compound	symmetry	system	functional	remark	result
C vacancy near the SiO₂/4H-SiC(0001) and (000-1) interfaces	-	1.3 Å into the 4H-SiC from interface 1, the Si face, (0001), of 4H-SiC against SiO2, at a site bonded to 4 Si	hybrid DFT (HSE06)	one site in one model; the defect moves or rebonds away from this site; this method missed its lab check	isotropic hyperfine coupling constant A_iso of the 29Si nucleus with the most spin density, charge state +1 -631.0 MHz
bare W(110) surface	-	reaction C6H13S* + H2 → HexSH + H* at a full inhibitor layer of hexanethiol (bound by HexSH → C6H13S* + ½ H2; 6.1 per nm²), 1.48 nm² cell	rev-vdW-DF2//r2SCAN+rVV10	r2SCAN+rVV10 missed its lab check on layers' densities and losses; the reference surface relaxed to a lower form	overall energy change of reaction from isolated reactants to isolated products 1.95 eV
CoGa₃ intermetallic	P4₂/mnm	r2SCAN structure	HSE06 + Boltzmann transport with a constant mean free path	the same calculation in r2SCAN missed its lab check; the mean Hall coefficient's sign depends on the scattering that is assumed	low-field Hall coefficient R0 for H ∥ a at T = 295 K 8.44 ×10⁻¹⁰ m³/C; normal Hall coefficient at 295 K in a weak magnetic field parallel to c (negative for n-type conduction) -8.89 ×10⁻¹⁰ m³/C; ordinary RH at 295 K (low-field limit, directional average, negative if electron-like) 2.66 ×10⁻¹⁰ m³/C
pair of neutral Si and In atoms in vacuum	-	lowest electronic state found, head-on collision, by centre-of-mass energy	scalar-relativistic Hartree-Fock	not checked against measurements	internuclear separation at closest approach for E = 1 eV 2.026 Å; internuclear separation at closest approach for E = 3 eV 1.892 Å; internuclear separation at closest approach for E = 10 eV 1.622 Å; internuclear separation at closest approach for E = 30 eV 1.325 Å; internuclear separation at closest approach for E = 100 eV 1.025 Å; internuclear separation at closest approach for E = 300 eV 0.792 Å
Ta(NMe2)5 adsorbed on a free sheet of graphene	-	coverage 0.77 per nm², intact	r2SCAN+rVV10	-	E_def,surf 0.00 eV; adsorbate preparation energy 0.02 eV; interaction term of the adsorption energy, with adsorbate and surface in their deformed geometries -0.73 eV; ΔEc,nl on adsorption (nonlocal dispersion term) -0.55 eV
the gas-phase reaction RuH2(CO)4 + NH3 → RuH(NH2)(CO)4 + H2	-	-	ωB97M-V//PBE0-D3(BJ)	not checked against measurements	ΔrH(298 K) 100.2 kJ/mol; ΔrG (298 K, 1 bar) 106 kJ/mol; ΔrG (500 K, 1 bar) 109 kJ/mol; ΔrG (700 K, 1 bar) 111 kJ/mol
amorphous Si₃N₄ with 4.3×10¹⁴ cm⁻² NH₂ and 4.3×10¹⁴ cm⁻² NH	-	Mo(CO)6 adsorbed on a full inhibitor layer of butylamine (bound by BuNH2 → C4H11N*; 1.7 per nm²), 1.16 nm² cell, gas at 10 Pa	transition-state theory on optB88-vdW//r2SCAN+rVV10	not checked against measurements; one patch of a glass that a learned potential made; the slab has a lower form; with estimated vibrations	common logarithm of the fraction of sites occupied by the intact molecule at equilibrium at 250 °C, disregarding reactions -5.8
[MoO₃(H₂SiO₄)]²⁻ dianion in the aqueous phase	-	tetrahedral, singlet, ligand bound by 1 O, protonated at O ×2; ligand, in any protonation state: silicate	ωB97M-V/SMD//B3LYP-D4 with no outer waters	-	HOMO eigenvalue -9.618 eV; LUMO level (possibly a diffuse orbital) 0.773 eV; ΔG_solv (implicit solvent) -842.0 kJ/mol; electric dipole moment μ (centre-of-mass origin) 3.72 D
CoSi₂ (cobalt silicide)	Fm3̄m	freestanding 2.45-nm-thick (111)-oriented thin film, 24 atomic layers, both faces Si-terminated and cut 0.77 Å above the next Co layer	RPBE on rescaled r2SCAN geometries	this method missed its lab check on elements' work functions	Φ 5.00 eV
CoB (cobalt boride)	Pnma	r2SCAN structure, axes b < c < a	DFT (PBEsol)	it has a gap, or nearly one, in some functional, so may be no metal	areal ballistic conductance for transport normal to the (001) plane 0.0574 ×10¹⁵ S/m²; areal ballistic conductance for transport normal to the (100) plane 0.0607 ×10¹⁵ S/m²; areal ballistic conductance for transport normal to the (010) plane 0.0600 ×10¹⁵ S/m²; areal ballistic conductance for transport normal to the (110) plane 0.0603 ×10¹⁵ S/m²; areal ballistic conductance for transport normal to the (101) plane 0.0605 ×10¹⁵ S/m²; areal ballistic conductance for transport normal to the (011) plane 0.0625 ×10¹⁵ S/m²
amorphous In-Zn oxide (In:Zn = 1:5)	-	O atom (bonded to 1 In and 3 Zn; 3.16 Å from the defect) at interstitial H (charge -1; as H on metal; nearest metals Zn at 1.7 Å, Zn at 1.9 Å, In at 2.5 Å, Zn at 2.6 Å and Zn at 2.7 Å)	HSE06 on r2SCAN geometries	such values missed their lab check; a learned potential made the glass; usually not the lowest form at this charge	¹⁷O C_Q 2.04 MHz
*CH₂NH₂ → *CH₂ + *NH₂ on the Al-terminated (110) facet of Al₃Ta	-	-	harmonic transition-state theory on r2SCAN+rVV10//rev-vdW-DF2	the same calculation in rev-vdW-DF2 missed its lab check on barriers	lg(k_fwd/s⁻¹) at 200 °C -2.7; lg(k_fwd/s⁻¹) at 300 °C 0.3; lg(k_fwd/s⁻¹) at 400 °C 2.4; log10 of the reverse rate constant in s⁻¹ at 300 °C, per site at unit coverages -6.7
wz-Al₀.₆₇Sc₀.₃₃N with a cation-site In concentration of 4.17%	-	stress-free, one quasi-random Al30Sc16In2N48 cell	r2SCAN+rVV10	-	basal-plane static dielectric constant at fixed strain 9.55; c-axis static dielectric constant, strain-clamped 13.03
β-Ga2O3	C2/m	C on O's site next to Ca on Ga's site, charge 0, at a 6-fold site of Ga and a 3-fold site of O, C1 symmetry, local vibrational mode: the only one, mainly a stretch of O-C	HSE06 at r2SCAN's lattice	its lab check passed, but had no case like this	ω_harm 1047 1/cm
gas-phase reaction Sb(NMe2)3 + H2O → Sb(NMe2)2(OH) + HNMe2	-	-	CCSD(T)//PBE0-D3(BJ)	not checked against measurements; the barrier from the reactants' complex may be much higher	apparent enthalpy barrier of the single step at 298 K, relative to infinitely separated reactants 23.6 kJ/mol
cubic Y2O3	Ia-3	Ce on Y's site, on the 8a site with 6 O neighbours at a mean 2.28 Å, with the pure elements as reservoirs	hybrid DFT (HSE06)	a hybrid suits this metal reservoir poorly; not checked against measurements	defect formation energy with EF halfway between the VBM and CBM -0.42 eV; lowest-formation-energy charge state at midgap 1 e; E_form at the VBM (q = +1) -3.24 eV; E_form at the VBM (q = 0) -0.13 eV; E_form at the VBM (q = -1) 5.24 eV
a single Si adatom on TiN(111), with a full layer of O in the places of the next N	-	-	transition-state theory on rev-vdW-DF2 with r2SCAN+rVV10's prefactor	the same calculation in r2SCAN+rVV10 missed its lab check on barriers; an idealized termination	hopping rate per path in the easiest direction at 25 °C 1.1e+09 s⁻¹; hopping rate per path in the easiest direction at 100 °C 6.3e+09 s⁻¹; hopping rate per path in the easiest direction at 250 °C 4.5e+10 s⁻¹; hopping rate per path in the easiest direction at 400 °C 1.3e+11 s⁻¹
decomposition of adsorbed Ir(C₂H₄)F₅ to adsorbed IrF₅ and adsorbed C₂H₄ on the Ir(111) surface	-	-	r2SCAN+rVV10//rev-vdW-DF2	the same calculation in rev-vdW-DF2 missed its lab check; only an estimate, as no saddle converged	Ea from the adsorbed reactant 2.02 eV
bond scission of adsorbed CHCHCHCHCHO that gives CHCHCHCCHO* and H* on copper (111)	-	-	RPBE//rev-vdW-DF2	not checked against measurements	ΔE of reaction with adsorbates at infinite separation 0.37 eV
polar Pca2₁ phase of Hf₀.₅Zr₀.₅O₂ with 12.5 cat.% Y and compensating vacancies on 3.12% of O sites	-	(001) film at 0% biaxial strain, one quasi-random Hf14Zr14Y4O62 cell, single domain, axis 1 the long one and 3 along the polarization as counted from fluorite	DFT (r2SCAN)	not checked against measurements	C11 325 GPa; C22 376 GPa; C33 382 GPa; C23 130 GPa; C13 108 GPa; C12 137 GPa
W(110)/m-HfO₂(010)/W(110) MIM structure with 5.6 added oxygen atoms per nm²	-	W atom (bonded to 2 O at 2.18 to 2.35 Å and 7 W at 2.59 to 3.15 Å; 2.7 Å from the defect's centre; in the electrode's outer plane) at a W vacancy (in the electrode's outer plane) in a stack	LAK ΔSCF on r2SCAN geometries	atoms' shifts narrowly missed their lab check; one small model of the interface	BE(W 4f7/2) from the Fermi level after calibration against a single measured line 31.42 eV; W 4f core-level shift relative to the mean binding energy inside the defect-free electrode 0.26 eV
an isolated pair of neutral N and Te atoms	-	lowest electronic state found	scalar-relativistic r2SCAN	-	HOMO energy at 0.45 Å -3.56 eV; HOMO energy at 0.5 Å -3.31 eV; HOMO energy at 0.6 Å -2.82 eV; HOMO energy at 0.7 Å -2.37 eV; HOMO energy at 0.8 Å -2.81 eV; HOMO energy at 0.9 Å -3.73 eV
gaseous SnF4(AsH3)	-	name: (arsine)tetrafluorotin	ωB97M-V//ωB97X-D3(BJ)	not checked against measurements	first vertical ionization energy 11.72 eV; adiabatic ionisation potential (AIP) for forming the cation as weakly bound fragments 9.74 eV; electron affinity (vertical) 0.78 eV; adiabatic EA with the anion optimized to a complex of weakly interacting fragments 2.24 eV; VDE of the anionic complex of weakly interacting fragments 4.15 eV
V₂C (vanadium carbide)	Pbcn	r2SCAN structure, axes a < c < b	HSE06 + Boltzmann transport with a constant mean free path	the same calculation in r2SCAN missed its lab check	apparent carrier density 1/(e·abs(⟨RH⟩)) at 295 K 1.01 ×10²² cm⁻³; μH/λ at 295 K (mean free path λ in nm) 2.73 cm²/(V s)